Calculated properties

Calculations on tetragonal GeNiTi (P4/nmm) with DFT-LDA yield a DOS within ~0.2 eV of E_F of 0.507 states/eV per atom.
Calculations on tetragonal Sn2V5Zr (P-4m2) with optB88-vdW yield a DOS within ~0.2 eV of E_F of 1.170 states/eV per atom.
With rSCAN, we obtain for orthorhombic AlBNP (Pmm2) (+2.4% [001] uniaxial strain, lateral dimensions fixed) a DOS within ~0.2 eV of E_F of 0.168 states/eV per atom and a Fermi velocity averaged over the Fermi surface of 8.303 10⁵ m/s.
With vdW-DF3-opt1, we obtain for tetragonal MoTa2Zr (P4/mmm) a DOS within ~0.2 eV of E_F of 1.200 states/eV per atom and a Fermi velocity averaged over the Fermi surface of 4.114 10⁵ m/s.
With TM, we obtain for MgY3O (Pm-3m) a DOS within ~0.2 eV of E_F of 0.564 states/eV per atom.
Calculations on ZrCuIn5 (P4/mmm) with r²SCAN+SOC yield a DOS within ~0.2 eV of E_F of 0.428 states/eV per atom.
Calculations on trigonal Fe5Pb (P-3m1) with r²SCAN yield a DOS within ~0.2 eV of E_F of 0.507 states/eV per atom, a spin polarization around the Fermi energy of -32.78 % and a maximum site-projected spin moment of 2.921 μB.
Calculations on tetragonal Mg2PdSc2 (I4/mmm) with GGA-PBEsol yield a DOS within ~0.2 eV of E_F of 0.702 states/eV per atom, an arithmetic mean of the Voigt and Reuss shear moduli of 32.17 GPa, an aggregate Young's modulus Y (VRH) of 81.58 GPa, a C11 of 97.70 GPa, a C12 of 47.17 GPa and a C13 of 43.60 GPa.
Calculations on tetragonal MgNScZr2 (P4/mmm) with HISS yield a DOS within ~0.2 eV of E_F of 0.356 states/eV per atom.
With rVV10, we obtain for HfRh2Zn (Fm-3m) (on the lattice of HfAu2Zn) a DOS within ~0.2 eV of E_F of 0.433 states/eV per atom and a Fermi velocity averaged over the Fermi surface of 3.515 10⁵ m/s.
Calculations on La2OCl (R-3m) with AM05 yield a DOS within ~0.2 eV of E_F of 0.615 states/eV per atom and a Fermi velocity averaged over the Fermi surface of 4.655 10⁵ m/s.
Calculations on hexagonal Au2MgSc (P63/mmc) with HSE yield a DOS within ~0.2 eV of E_F of 0.508 states/eV per atom.
Calculations on TaPdGe2 (P4/nmm) (on the lattice of TaCuGe2) with r²SCAN+SOC yield a DOS within ~0.2 eV of E_F of 0.458 states/eV per atom.
With r²SCAN+D3(BJ), we obtain for 3R-tantalum(IV) selenide (pressurized to 4 GPa) a DOS within ~0.2 eV of E_F of 0.740 states/eV per atom and a Fermi velocity averaged over the Fermi surface of 2.945 10⁵ m/s.
With r²SCAN+rVV10, we obtain for D0a NbNi3 (+1% strain applied along the [010] axis) a DOS within ~0.2 eV of E_F of 0.633 states/eV per atom, a total energy per atom referenced to zero strain of 1.128 meV atom⁻¹ and a σ_uniaxial (tensile > 0) of 2.974 GPa.
Calculations on PtRh3 (P4/mmm) (on the lattice of PtAu3) with DFT-LDA yield a DOS within ~0.2 eV of E_F of 1.944 states/eV per atom and a Fermi velocity averaged over the Fermi surface of 3.046 10⁵ m/s.
With HISS, we obtain for tetragonal AgSn4 (I4/mmm) (remark: doubtful) a DOS within ~0.2 eV of E_F of 0.351 states/eV per atom.
Calculations on tetragonal Ni2Si2Zr (I4/mmm) ((001) plane strained biaxially by +2.4%, remaining dimensions unchanged) with r²SCAN+SOC yield a DOS within ~0.2 eV of E_F of 0.533 states/eV per atom, a total energy per atom referenced to zero strain of 18.09 meV atom⁻¹ and a direction-averaged in-plane stress σ_ip (positive for tension) of 8.347 GPa.
Calculations on rhombohedral Mo2Ti3 (R-3m) with HSE yield a DOS within ~0.2 eV of E_F of 0.700 states/eV per atom.
Calculations on tetragonal V4W (I4/m) with r²SCAN+SOC yield a DOS within ~0.2 eV of E_F of 1.342 states/eV per atom.
Calculations on tetragonal CaPtSi (P4/nmm) with GAM yield a DOS within ~0.2 eV of E_F of 0.632 states/eV per atom.
With SCAN+rVV10, we obtain for orthorhombic ordered Hf0.5Zr0.5Pd (Pmmm) a DOS within ~0.2 eV of E_F of 0.692 states/eV per atom and a Fermi velocity averaged over the Fermi surface of 4.731 10⁵ m/s.
With HSE, we obtain for tetragonal GeIn4S3 (I4/mmm) (+2% strain applied along the [100] axis) a DOS within ~0.2 eV of E_F of 0.224 states/eV per atom, a total energy per atom referenced to zero strain of 2.358 meV atom⁻¹ and a σ_uniaxial (tensile > 0) of 1.558 GPa.
With GGA-PBEsol, we obtain for rhombohedral InNi3Se2Sn (R-3m) a DOS within ~0.2 eV of E_F of 0.539 states/eV per atom, an arithmetic mean of the Voigt and Reuss shear moduli of 39.69 GPa, an aggregate Young's modulus Y (VRH) of 103.8 GPa, a C11 of 132.2 GPa, a C12 of 62.18 GPa and a C13 of 61.87 GPa.
Calculations on D019 titanium trialuminide with vdW-DF3-opt2 yield a DOS within ~0.2 eV of E_F of 0.612 states/eV per atom.
With PBEsol+SOC, we obtain for monoclinic STeTi (C2/m) a DOS within ~0.2 eV of E_F of 0.349 states/eV per atom.
Calculations on monoclinic ordered Ta0.25Nb0.75 (P2/m) with HSE yield a DOS within ~0.2 eV of E_F of 1.209 states/eV per atom and a Fermi velocity averaged over the Fermi surface of 4.522 10⁵ m/s.
Calculations on Ag2CuAl3 (P-3m1) (on the lattice of Pd2CuAl3) with HSE yield a DOS within ~0.2 eV of E_F of 0.290 states/eV per atom.
Calculations on hexagonal CHf3N2 (P-62m) (constrained to the Nb3CN2 lattice) with HSE yield a DOS within ~0.2 eV of E_F of 0.471 states/eV per atom.
Calculations on tetragonal AgCaIn (I4/mmm) with GGA-PBEsol yield a DOS within ~0.2 eV of E_F of 0.404 states/eV per atom, an arithmetic mean of the Voigt and Reuss shear moduli of 21.58 GPa, an aggregate Young's modulus Y (VRH) of 56.04 GPa, a C11 of 76.32 GPa, a C12 of 25.20 GPa and a C13 of 32.47 GPa.
Calculations on hexagonal AgNi6Sb (P-6m2) with GGA-PBEsol yield a DOS within ~0.2 eV of E_F of 1.351 states/eV per atom, a spin polarization around the Fermi energy of -29.22 %, an arithmetic mean of the Voigt and Reuss shear moduli of 61.53 GPa, an aggregate Young's modulus Y (VRH) of 166.7 GPa, a C11 of 271.0 GPa and a C12 of 156.4 GPa.
With TASK, we obtain for tetragonal Hf4InRh (P4/mmm) a DOS within ~0.2 eV of E_F of 0.503 states/eV per atom.